First-principles data

clean Mo(110) surface, reaction Ru(EtCp)2 → C14H17Ru* + H* (by C-H scission; Ru(EtCp)2 = bis(ethylcyclopentadienyl)ruthenium) at a full inhibitor layer of butylphosphonic acid (bound by BuPO3H2 → PC4H10O3* + ½ H2; 5.9 per nm²), in-plane cell area 1.54 nm², pressure of the gas 10 Pa; transition-state theory on rev-vdW-DF2//r²SCAN+rVV10 (remark: not checked against measurements; a surface atom is drawn up, over an unknown barrier; an inhibitor lifts off the surface, over an unknown barrier; from a constrained structure, not a true saddle; includes a rearrangement of the surface; its electronic state is in doubt; the inhibitors move aside, over an unknown barrier; with estimated vibrations); log10 k$_{fwd}$ (k$_{fwd}$ in s⁻¹, adsorbed reactant) at 250 °C: -73.1
splitting of surface-bound HCOOH into surface-bound HCOO and H on the ruthenium (0001) surface already carrying 1.9 ethylcyclopentadienyl ligands per square nanometer, 1.59 nm² of surface per periodic cell; harmonic transition-state theory on rev-vdW-DF2 (remark: this method missed its lab check on clean surfaces' barriers; any barrier to entering the layer is left out); log10 of the reactive sticking coefficient at 300 °C, neglecting site blocking by the layer: 0.0
α-cristobalite SiO2(101) with 4.9 single silanols per nm², C atom (in C3H10NOSi; bonded to 3 H and N; one of 2 alike) of the adsorbed product of the step O-SiMe2(NMe2)* + H2O → O-SiMe(NMe2)(OH)* + CH4 (earlier: SiMe2(NMe2)2 binds at O-H and loses NMe2 as HNMe2), coverage 0.61 per nm²; r²SCAN on r²SCAN+rVV10 geometries (remark: the product may have lower forms); initial-state Bader charge of C (no core hole): 0.33 e; Bader charge on core-ionised C, counting the hole's positive charge: -0.75 e; extra electrons in the adsorbate's Bader volumes with the core hole relative to the ground state (overestimate of charge transfer): 0.07; full span of initial-state C 1s XPS shifts within the set of like atoms (highest − lowest): 0.22 eV
zinc-blende Si$_{0.5}$Ge$_{0.5}$, pair made of a vacant Si site and a B substitutional on Si (Va$_{Si}$–B$_{Si}$), an ordered alloy, charge -1, Cs symmetry, local vibrational mode: the 3rd highest of 3, mainly a stretch of Ge-B; r²SCAN (remark: a nearby empty level may soften the modes too much; another spin is lower in r2SCAN); harmonic vibrational frequency shift on substituting ¹⁰B for the defect's ¹¹B: 21.2 cm-1
a Si dangling bond (backed by two O and one Si) near the interface of SiO2 on Si0.75Ge0.25(110) strained to Si, 1.4 Å into the amorphous SiO2 from interface 1, total charge 0, reaction: Si-H + HF → Si-F + H2; RPBE + transition-state theory with a kT/h prefactor (remark: one path at one site in one model; the products have a lower arrangement; not checked against measurements); log10(k$_{rev}$/s⁻¹) with zero-point energy correction at 125 °C: -9.8; log10(k$_{rev}$/s⁻¹) with zero-point energy correction at 400 °C: -0.3
the gas-phase oxidative addition Ir(C2H4)Cp + HI → IrH(C2H4)CpI; ωB97X-D3(BJ); entropy of reaction at 298 K and 1 bar: -153.0 J/(mol K); zero-point energy correction to the reaction enthalpy: 18.4 kJ mol⁻¹
sinoite (Si$_2$N$_2$O), pair made of a vacant N site and a F substitutional on O (Va$_{N}$–F$_{O}$), net charge -2 e; r²SCAN (remark: such values missed their lab check); N 1s E$_B$(defective) − E$_B$(pristine) in the initial-state picture for an atom 4.0 Å from the defect centre: -1.03 eV; O 1s E$_B$(defective) − E$_B$(pristine) in the initial-state picture for an atom 4.3 Å from the defect centre: -1.06 eV; N 1s E$_B$(defective) − E$_B$(pristine) in the initial-state picture for an atom 4.5 Å from the defect centre: -1.84 eV; O 1s E$_B$(defective) − E$_B$(pristine) in the initial-state picture for an atom 4.5 Å from the defect centre: -1.10 eV
reaction NH2* + NH* → NH3* + N* on N-terminated ε-TaN(10-11); optB88-vdW//rev-vdW-DF2 (remark: not checked against measurements); energy change of the surface reaction, each species adsorbed on its own: 1.19 eV